[SevenNet-l3i5 (machine-learned potential)] tetragonal GaRh2CaSi [I4mm, no. 107]: bulk modulus = 108 GPa
[PET-OMat-S+D3(BJ) (machine-learned potential)] InAl2PSb2 [Imm2]: bulk modulus = 58 GPa
[PET-MAD-S 1.6 (machine-learned potential)] orthorhombic Bi3Pd4In [Imm2, no. 44]: bulk modulus = 90 GPa
[MACE-MPA-0 (machine-learned potential)] monoclinic InScLa2O6 [P2_1/c, no. 14]: bulk modulus = 149 GPa
[PET-MAD-S 1.6 (machine-learned potential)] hexagonal Al3PtNb2 [P6_3/mmc, no. 194]: bulk modulus = 167 GPa
[rVV10] monoclinic Te4As3PS2 [Cm, no. 8]: bulk modulus = 24 GPa
[EAM (force field)] rhombohedral Cu2Ag5 [R-3m, no. 166]: bulk modulus = 110 GPa
[SevenNet-l3i5 (machine-learned potential)] orthorhombic Sn4AuAg3 [Cmce, no. 64]: bulk modulus = 63 GPa
[DFT (r2SCAN)] Ta2Ti2Cu3 [P3m1]: bulk modulus = 168 GPa
[PET-OMAD-S (machine-learned potential)] tetragonal Pt2RhTi3 [P4/mmm, no. 123]: bulk modulus = 191 GPa
[PET-OMat-S (machine-learned potential)] hexagonal Ti4C2AsP [P-6m2, no. 187]: bulk modulus = 172 GPa
[MACE-MPA-0 (machine-learned potential)] cubic SnBa6GeO2 [Fm-3m, no. 225]: bulk modulus = 42 GPa
[rVV10] orthorhombic WNbSSe3 [Pmn2_1, no. 31]: bulk modulus = 50 GPa
[hybrid DFT (HSE06)] monoclinic Ga3Cd2ZnV [C2/m, no. 12]: bulk modulus = 88 GPa
[MACE-MPA-0 (machine-learned potential)] Ta3NbV2N3 [P1]: bulk modulus = 263 GPa
[MACE-MPA-0 (machine-learned potential)] hexagonal Al3ZnSc3Ge2 [P-62m, no. 189]: bulk modulus = 90 GPa